Computed values

LuPO4 (lutetium phosphate) (P6_222) was studied in DFT-PBEsol, where its hole mass (harmonic mean over directions) equals 4.441 m_e.

Ni2In3 (P-3m1) (+2% biaxial strain in the (0001) plane) was studied in DFT-PBE, where its density of states within about 0.2 eV of the Fermi level equals 0.382 states/eV per atom and its mean in-plane stress, positive in tension equals 3.172 GPa.

Within DFT-PBEsol, MgZnO2 (P3m1) is found to have a formation energy of -2.10 eV per atom.

LiCu3Al4O8 (C2) was studied in DFT-r2SCAN (remark: doubtful: it includes the strain energy of another functional's geometry), where its formation energy equals -2.36 eV per atom.